DFT results

## intermediate of the gas-phase ligand exchange Rh(acac)(cod) + AlH3 → RhH(cod) + AlH2(acac), singlet, with both the old and the new bonds; acac: acetylacetonate, cod: 1,5-cyclooctadiene
PBE0-D3(BJ)//ωB97X-D3(BJ) results
remark: not checked against measurements
enthalpy relative to the separated reactants at 298 K: -149.1 kJ mol⁻¹

## product complex of the gas-phase reaction Ti(N(CH3)2)4 + C6H5OH → Ti(OC6H5)(N(CH3)2)3 + HN(CH3)2, singlet; second reactant: a molecular model of a phenolic hydroxyl; surface modeled: an oxidised carbon mask, or a resist
PW6B95-D3(BJ)//ωB97X-D3(BJ) results
remark: not checked against measurements
enthalpy relative to the separated reactants at 298 K: -117.0 kJ mol⁻¹

## an intermediate of the gas-phase protolysis Pt(MeCp)(CH3)3 + HI → Pt(MeCp)(CH3)2I + CH4, singlet, whose only reacting bonds are the old Pt-C and the new H-C
PBE0-D3(BJ)//ωB97X-D3(BJ) results
remark: not checked against measurements
enthalpy relative to the separated reactants at 298 K: 65.7 kJ mol⁻¹

## the product complex of the gas-phase reaction Si(CH3)3(NHSi(CH3)3) + Si(NH2)(OSiH3)3 → Si(CH3)3(NHSi(OSiH3)3) + Si(CH3)3(NH2), singlet; second reactant: a molecular model of an amino group on oxide; surface modeled: silicon oxynitride
PBE0-D3(BJ)//ωB97X-D3(BJ) results
remark: not checked against measurements
enthalpy relative to the separated reactants at 298 K: -44.8 kJ mol⁻¹

## reactant complex of the gas-phase protolysis Ir(acac)(CO)2 + CH3OH → Ir(CH3O)(CO)2 + Hacac, singlet; Hacac: acetylacetone (enol), acac: acetylacetonate
r²SCAN-D4//ωB97X-D3(BJ) results
remark: not checked against measurements
enthalpy relative to the separated reactants at 298 K: 16.3 kJ mol⁻¹

## reactant complex of the gas-phase oxygen transfer Ru(PhEt) + N2O → RuO(PhEt) + N2, triplet; PhEt: ethylbenzene
ωB97M-V//ωB97X-D3(BJ) (ωB97X-V for some structures) results
remark: not checked against measurements
enthalpy relative to the separated reactants at 298 K: -80.2 kJ mol⁻¹

## an intermediate of the gas-phase ligand exchange CoCp2 + AlH3 → CoHCp + AlH2Cp, doublet, with both the old and the new bonds
PBE0-D3(BJ)//ωB97X-D3(BJ) results
remark: not checked against measurements
enthalpy relative to the separated reactants at 298 K: -72.3 kJ mol⁻¹

## pre-reactive complex of WO$_2$Cl$_2$ and NH$_3$ in their gas-phase addition to form W(NH$_2$O)(OH)Cl$_2$, calculated as a singlet
PBE0-D3(BJ)//ωB97X-D3(BJ) results
remark: not checked against measurements; strong spin-orbit coupling is left out
enthalpy relative to the separated reactants at 298 K: -81.7 kJ mol⁻¹

## product complex of the gas-phase reaction CH3C(O)OH + Si(OH)3(Si(OH)3) → SiH(OH)3 + Si(OH)3(OC(O)(CH3)), singlet; second reactant: a molecular model of an oxygen vacancy, which is an Si-Si bond; surface modeled: silica
r²SCAN-D4//ωB97X-D3(BJ) results
remark: not checked against measurements
enthalpy relative to the separated reactants at 298 K: -181.2 kJ mol⁻¹

## an intermediate of the gas-phase ligand exchange Ir(acac)(CO)2 + SiH2Cl2 → IrH(CO)2 + SiHCl2OC(CH3)(CHC(CH3)(O)), singlet, whose only reacting bonds are the old Ir-O and the new Ir-H, off the path; acac: acetylacetonate
PW6B95-D3(BJ)//ωB97X-D3(BJ) results
remark: not checked against measurements
enthalpy relative to the separated reactants at 298 K: -37.6 kJ mol⁻¹

## reactant adduct in the vapor-phase ligand-exchange step MoO$_2$I$_2$ + AlH(CH$_3$)$_2$ → MoH(O)$_2$I + Al(CH$_3$)$_2$I, calculated as a singlet
r²SCAN-D4//ωB97X-D3(BJ) results
remark: not checked against measurements
enthalpy relative to the separated reactants at 298 K: -90.8 kJ mol⁻¹

## reactant complex of the gas-phase reaction Hf(CH3O)3Cp + C6H5OH → Hf(OC6H5)(CH3O)3 + CpH, singlet; second reactant: a molecular model of a phenolic hydroxyl; surface modeled: an oxidised carbon mask, or a resist
r²SCAN-D4//ωB97X-D3(BJ) results
remark: not checked against measurements
enthalpy relative to the separated reactants at 298 K: -40.1 kJ mol⁻¹

## reactant complex (RC) of HfCl$_4$(g) + SiH$_3$NHSiH$_3$(g) → Hf(N(SiH$_3$)$_2$)Cl$_3$(g) + HCl(g), singlet; second reactant: a molecular model of an imide bridge; surface modeled: silicon nitride
r²SCAN-D4//ωB97X-D3(BJ) results
remark: not checked against measurements
enthalpy relative to the separated reactants at 298 K: -53.3 kJ mol⁻¹

## the product complex of the gas-phase reaction MoCl5 + Si(NH2)3 → MoCl4 + SiCl(NH2)3, triplet; second reactant: a molecular model of a K centre, which is a threefold Si with an unpaired electron; surface modeled: silicon nitride
r²SCAN-D4//ωB97X-D3(BJ) (ωB97X-V for some structures) results
remark: not checked against measurements
enthalpy relative to the separated reactants at 298 K: -398.4 kJ mol⁻¹

## reactant complex of the gas-phase abstraction Pt(MeCp)(CH3)3 + H → Pt(cyclo[C(CH2)CHCHCHCH])(CH3)3 + H2, S = 1/2
PBE0-D3(BJ)//ωB97X-D3(BJ) results
remark: not checked against measurements
enthalpy relative to the separated reactants at 298 K: 0.6 kJ mol⁻¹

## product complex for the gas-phase ligand-exchange reaction In(CH$_3$)$_3$ + AlI$_3$ → In(CH$_3$)$_2$I + Al(CH$_3$)I$_2$, calculated as a singlet
r²SCAN-D4//ωB97X-D3(BJ) results
remark: not checked against measurements
enthalpy relative to the separated reactants at 298 K: -165.0 kJ mol⁻¹

## the reactant complex of the gas-phase oxidative addition MoCl4 + Si2H6 → Mo(SiH3)2Cl4, triplet
r²SCAN-D4//ωB97X-D3(BJ) results
remark: not checked against measurements
enthalpy relative to the separated reactants at 298 K: -9.2 kJ mol⁻¹

## post-reactive complex in the gas-phase abstraction reaction of WOCl$_4$ with CH$_3$ to give WOCl$_3$ and CH$_3$Cl, S = 1/2
r²SCAN-D4//ωB97X-D3(BJ) results
remark: not checked against measurements; strong spin-orbit coupling is left out
enthalpy relative to the separated reactants at 298 K: -81.5 kJ mol⁻¹

## prereaction adduct in the vapor-phase silylation AlH(CH$_3$)$_2$ + SiH$_2$Cl$_2$ → Al(SiHCl$_2$)(CH$_3$)$_2$ + H$_2$, calculated as a singlet
r²SCAN-D4//ωB97X-D3(BJ) results
remark: not checked against measurements
enthalpy relative to the separated reactants at 298 K: -33.1 kJ mol⁻¹

## the product complex of the gas-phase abstraction WH2Cp2 + H → WHCp2 + H2, doublet
PBE0-D3(BJ)//ωB97X-D3(BJ) results
remark: not checked against measurements; strong spin-orbit coupling is left out
enthalpy relative to the separated reactants at 298 K: -121.1 kJ mol⁻¹

## product complex (PC) for the abstraction GaF$_3$(g) + H(g) → GaF$_2$(g) + HF(g), S = 1/2
r²SCAN-D4//ωB97X-D3(BJ) results
remark: not checked against measurements
enthalpy relative to the separated reactants at 298 K: -98.1 kJ mol⁻¹

## product complex for the gas-phase ligand-exchange reaction TaI₅ + AlCl₃ → TaClI₄ + AlCl₂I, 2S+1 = 1
r²SCAN-D4//ωB97X-D3(BJ) results
remark: not checked against measurements
enthalpy relative to the separated reactants at 298 K: -90.1 kJ mol⁻¹

## reactant complex of the gas-phase reaction Si(CH3)3(N(CH3)2) + SiH3OH → Si(CH3)3(OSiH3) + HN(CH3)2, singlet; second reactant: a molecular model of a lone silanol, in its smallest model; surface modeled: silica
PBE0-D3(BJ)//ωB97X-D3(BJ) results
remark: not checked against measurements
enthalpy relative to the separated reactants at 298 K: -40.4 kJ mol⁻¹

## intermediate complex on the reactant side of the transition state for the gas-phase insertion IrH(CO)$_4$ + SiH$_2$ → Ir(SiH$_3$)(CO)$_4$, calculated as a singlet
r²SCAN-D4//ωB97X-D3(BJ) results
remark: not checked against measurements
enthalpy relative to the separated reactants at 298 K: -67.9 kJ mol⁻¹

## reactant adduct in the vapor-phase ligand-exchange step ScCl$_3$ + AlH(CH$_3$)$_2$ → ScHCl$_2$ + Al(CH$_3$)$_2$Cl, calculated as a singlet
r²SCAN-D4//ωB97X-D3(BJ) results
remark: not checked against measurements
enthalpy relative to the separated reactants at 298 K: -144.1 kJ mol⁻¹

## reactant complex (RC) of the oxidative addition Ru(CO)$_4$(g) + CH$_3$OH(g) → RuH(CH$_3$O)(CO)$_4$(g), calculated as a singlet
PBE0-D3(BJ)//ωB97X-D3(BJ) results
remark: not checked against measurements
enthalpy relative to the separated reactants at 298 K: -32.9 kJ mol⁻¹

## complex between the products CH$_2$C(O)OH and Si(OH)(OSiH$_3$)$_3$ of the gas-phase reaction of CH$_3$C(O)OH with Si(O)(OSiH$_3$)$_3$, doublet; second reactant: a molecular model of a non-bridging oxygen, which is an Si-O radical; surface modeled: silica
PBE0-D3(BJ)//ωB97X-D3(BJ) results
remark: not checked against measurements
enthalpy relative to the separated reactants at 298 K: -143.1 kJ mol⁻¹

## an intermediate of the gas-phase ligand exchange NbCl5 + AlI3 → NbCl4I + AlClI2, singlet, with both the old and the new bonds
ωB97M-V//ωB97X-D3(BJ) results
remark: not checked against measurements
enthalpy relative to the separated reactants at 298 K: -86.7 kJ mol⁻¹

## reactant complex (RC) for the abstraction InF$_3$(g) + SiCl$_3$(g) → InF$_2$(g) + SiCl$_3$F(g), S = 1/2
PW6B95-D3(BJ)//ωB97X-D3(BJ) results
remark: not checked against measurements
enthalpy relative to the separated reactants at 298 K: -41.0 kJ mol⁻¹

## product complex for the gas-phase ligand-exchange reaction In(CH$_3$)$_3$ + SiH$_2$Cl$_2$ → In(CH$_3$)$_2$Cl + SiH$_2$ClCH$_3$, calculated as a singlet
r²SCAN-D4//ωB97X-D3(BJ) results
remark: not checked against measurements
enthalpy relative to the separated reactants at 298 K: -114.3 kJ mol⁻¹

## the reactant complex of the gas-phase abstraction Pt(MeCp)(CH3)3 + Cl → Pt(MeCp)(CH2)(CH3)2 + HCl, doublet
PBE0-D3(BJ)//ωB97X-D3(BJ) results
remark: not checked against measurements
enthalpy relative to the separated reactants at 298 K: -130.7 kJ mol⁻¹

## reactant complex (RC) of the oxidative addition RhH(CO)$_3$(g) + NH$_3$(g) → RhH$_2$(NH$_2$)(CO)$_3$(g), calculated as a singlet
r²SCAN-D4//ωB97X-D3(BJ) results
remark: not checked against measurements
enthalpy relative to the separated reactants at 298 K: -57.6 kJ mol⁻¹